{"compound": "RbCdSbCl6", "space_group": "P312", "method": "rSCAN", "remark": "doubtful: it includes the strain energy of another functional's geometry", "enthalpy of formation [eV per atom]": -1.39}
{"compound": "SrPb4Se4S", "space_group": "Immm", "method": "PBEsol", "enthalpy of formation [eV per atom]": -0.84}
{"compound": "CsIF6", "space_group": "R-3", "method": "r2SCAN+SOC", "remark": "doubtful: it includes the strain energy of another functional's geometry", "enthalpy of formation [eV per atom]": -2.06}
{"compound": "Rb3RhClF5", "space_group": "Cm", "method": "HSE06", "enthalpy of formation [eV per atom]": -2.35}
{"compound": "Ba2ZnAgPb2", "space_group": "C2/m", "method": "SevenNet-l3i5 (machine-learned potential)", "enthalpy of formation [eV per atom]": -0.45}
{"compound": "Li2HCl", "space_group": "R-3m", "method": "LDA", "remark": "doubtful: it includes the strain energy of another functional's geometry", "enthalpy of formation [eV per atom]": -1.19}
{"compound": "Hf3Rh2Co", "space_group": "P4/mmm", "method": "PBEsol", "enthalpy of formation [eV per atom]": -0.67}
{"compound": "Cs2WOBr3Cl2", "space_group": "Fmm2", "method": "AM05", "remark": "doubtful: it includes the strain energy of another functional's geometry", "enthalpy of formation [eV per atom]": -1.70}
{"compound": "Ca4GeSe5", "space_group": "I4", "method": "vdW-DF3-opt2", "remark": "doubtful: it includes the strain energy of another functional's geometry", "enthalpy of formation [eV per atom]": -1.72}
{"compound": "BaZnS2", "space_group": "P42/m", "method": "PBEsol", "enthalpy of formation [eV per atom]": -1.38}
{"compound": "MgCuP", "space_group": "F-43m", "method": "PET-OMat-S (machine-learned potential)", "enthalpy of formation [eV per atom]": -0.38}
{"compound": "ordered In0.4Al0.6P0.4As0.6", "space_group": "C2", "method": "PBEsol", "enthalpy of formation [eV per atom]": -0.38}
{"compound": "Sr2ZnSb2", "space_group": "Ibam", "method": "PBEsol", "enthalpy of formation [eV per atom]": -0.84}
{"compound": "ScRuCoP2", "space_group": "I-4m2", "method": "r2SCAN+rVV10", "enthalpy of formation [eV per atom]": -0.99}
{"compound": "Sc6As2S", "space_group": "C2/m", "method": "HSE06", "enthalpy of formation [eV per atom]": -1.22}
{"compound": "V8Ir", "space_group": "I4/mmm", "method": "r2SCAN+SOC", "remark": "doubtful: it includes the strain energy of another functional's geometry", "enthalpy of formation [eV per atom]": -0.26}
{"compound": "Ag2SiSe3", "space_group": "Cmc21", "method": "r2SCAN", "enthalpy of formation [eV per atom]": -0.32}
{"compound": "SrCaIrPtSn4", "space_group": "Amm2", "method": "SevenNet-l3i5 (machine-learned potential)", "enthalpy of formation [eV per atom]": -0.66}
{"compound": "ZrVAg", "space_group": "P4/nmm", "method": "r2SCAN", "enthalpy of formation [eV per atom]": 0.00}
{"compound": "Ti4AlSiN2", "space_group": "P-6m2", "method": "HSE06", "remark": "doubtful: it includes the strain energy of another functional's geometry", "enthalpy of formation [eV per atom]": -1.28}
{"compound": "Ba2CaB2S6", "space_group": "C2/m", "method": "SevenNet-l3i5 (machine-learned potential)", "enthalpy of formation [eV per atom]": -1.42}
{"compound": "GaSi3C3N", "space_group": "Pm", "method": "PBEsol", "enthalpy of formation [eV per atom]": -0.37}
{"compound": "ordered Cd0.8Zn0.2S0.2Te0.2Se0.6", "space_group": "C2", "method": "LDA", "remark": "doubtful: it includes the strain energy of another functional's geometry", "enthalpy of formation [eV per atom]": -0.49}
{"compound": "cadmium metastannate (CdSnO3)", "space_group": "P21/m", "method": "MACE-MPA-0 (machine-learned potential)", "enthalpy of formation [eV per atom]": -1.52}
{"compound": "CaLa2Pd", "space_group": "Pnma", "method": "r2SCAN", "enthalpy of formation [eV per atom]": -0.41}
{"compound": "CdZnO2", "space_group": "P3m1", "method": "TPSS", "remark": "doubtful: it includes the strain energy of another functional's geometry", "enthalpy of formation [eV per atom]": -1.16}
{"compound": "Co2CuAl2", "space_group": "I4/mmm", "method": "r2SCAN", "remark": "doubtful: it includes the strain energy of another functional's geometry", "enthalpy of formation [eV per atom]": -0.27}
{"compound": "CoAg", "space_group": "P3m1", "method": "MACE-MPA-0 (machine-learned potential)", "enthalpy of formation [eV per atom]": 0.27}
{"compound": "LaAg3Sb2", "space_group": "P-3m1", "method": "PBEsol+D3", "remark": "doubtful: it includes the strain energy of another functional's geometry", "enthalpy of formation [eV per atom]": -0.43}
{"compound": "CaThBr6", "space_group": "Pmma", "method": "r2SCAN+rVV10", "remark": "doubtful: it includes the strain energy of another functional's geometry", "enthalpy of formation [eV per atom]": -2.29}
{"compound": "GaBiV2O8", "space_group": "P-1", "method": "LAK", "remark": "doubtful: it includes the strain energy of another functional's geometry", "enthalpy of formation [eV per atom]": -2.27}
{"compound": "AuCu5", "space_group": "Cmmm", "method": "r2SCAN", "enthalpy of formation [eV per atom]": -0.02}